Formula, Symmetry, Case, Method, Remark, Result
CoMnTiGe, F-43m, "(110) slab, 6.1 Å film", optPBE-vdW, -, largest local magnetic moment (spin contribution) 2.590 μ_B
Ni4GeSi, Pmn21, "(100) slab, 7.5 Å film", r2SCAN, -, calculated band gap 0.00 eV
Pt2ZrS6, C2/m, "atomically thin sheet, 1 layer", HSE06+D3, -, calculated minimum direct band gap 2.165 eV
PtMg2, I4/mcm, "(101) slab, 18.9 Å film", HSE06, doubtful, electronic DOS in a window of about ±0.2 eV centered on the Fermi energy 0.283 states/eV per atom